Simulation summary

According to HSE06, ZnMoF6 (C2/m) has a largest local spin magnetic moment μ_spin of 1.275 Bohr magnetons.
According to r2SCAN, MgMn5Se6 (P-62m) has a largest local spin magnetic moment μ_spin of 4.492 Bohr magnetons.
At the optB88-vdW level, gold replacing indium in CuAu-ordered copper indium disulfide (P-4m2) (substituted fraction x = 1/8) shows a largest local spin magnetic moment μ_spin of 0.000 Bohr magnetons.
According to r2SCAN, DyVO4 (I41/amd) has a largest local spin magnetic moment μ_spin of 4.919 Bohr magnetons. Measurements on it find an ordered moment of 9 μB (for Dy, 1.85 K).
At the r²SCAN+rVV10 level, nitrogen replacing sulfur in SrTlSCl (R3m) (substituted fraction x = 1/7) (remark: doubtful: differences from other cells or methods may come from unequal k-meshes, smearings or other settings) shows a largest local spin magnetic moment μ_spin of 0.795 Bohr magnetons.
At the r²SCAN+rVV10+SOC level, a sheet of FeWO4Cl (P4/nmm) (1-layer slab) (remark: not the ground state) shows a largest local spin magnetic moment μ_spin of 4.043 Bohr magnetons and a maximum on-site orbital magnetic moment (absolute value) of 0.005 Bohr magnetons.
According to vdW-DF-cx, the (001) surface of CrBr2 (P42/mnm) (7.5 Å film) has a largest local spin magnetic moment μ_spin of 4.155 Bohr magnetons.
According to r2SCAN, silver replacing copper in H2CuSe2O6 (P21/c) (substituted fraction x = 1/4) (remark: not the ground state) has a largest local spin magnetic moment μ_spin of 0.700 Bohr magnetons.
At the HSE06 level, cobalt metal (P6/mmm) shows a largest local spin magnetic moment μ_spin of 2.154 Bohr magnetons. When Co (phase not stated) is measured, the ordered moment is 1.71 μB (for Co, net of 3d and 4s parts, neutron diffraction).
At the WC level, InNiO3 (R3c) shows a largest local spin magnetic moment μ_spin of 0.721 Bohr magnetons.
At the PBEsol level, the (110) surface of CrRu5Al4 (P4/mmm) (4.2 Å film) shows a largest local spin magnetic moment μ_spin of 0.474 Bohr magnetons.
At the SOGGA level, LiFeTi2O6 (R3) (remark: not the ground state) shows a largest local spin magnetic moment μ_spin of 3.939 Bohr magnetons.
According to HISS, a neutral chromium vacancy in CoCrFeO4 (Imma) (cell size N_atoms = 28) (remark: not the ground state) has a largest local spin magnetic moment μ_spin of 4.076 Bohr magnetons.
According to PBEsol, iron orthoniobate (C2/m) (remark: not the ground state) has a largest local spin magnetic moment μ_spin of 3.825 Bohr magnetons.
According to BLYP, MgV2ZrO6 (R3) has a largest local spin magnetic moment μ_spin of 1.814 Bohr magnetons.
At the r2SCAN level, Cu2NiSiO5 (C2/m) shows a largest local spin magnetic moment μ_spin of 1.699 Bohr magnetons.